First-principles data

formula & symmetry & system & method & remark & surface energy per unit area [J/m²] \\
\hline
ScGaO3 & C2/m & (100) surface, 6.3 Å film & GGA-PBEsol & doubtful: it includes the strain energy of another functional's geometry & 0.60 \\
InAl$_2$PAs$_2$(100) & I$\bar{4}$m2, #119 & 4.1-Å-thick slab & DFT-LDA & doubtful: it includes the strain energy of another functional's geometry & 0.71 \\